LAK on r2SCAN geometries run on amorphous InGaZnO4 cooled from the melt at 3 K/ps, O atom (bonded to 1 In, 1 Ga and 2 Zn; 2.81 Å from the defect) at an O vacancy (charge +2; the missing O was bonded to 1 In and 2 Ga; nearest metals Ga at 2.4 Å, Zn at 2.7 Å, Ga at 2.7 Å, In at 2.8 Å and Zn at 2.8 Å) (remark: such values missed their lab check; a learned potential made the glass) finished: ¹⁷O C_Q = -2.65 MHz